MgAl2GeN4 [I-42m, no. 121] / r²SCAN / theoretical smallest direct gap: 3.957 eV